Calculated properties

a film of cubic ZrN(100) on β-W(100) was studied in r2SCAN+rVV10, where its work of separation equals 3.18 J/m², its shortest distance across equals 2.27 Å and its contact potential equals -3.03 eV.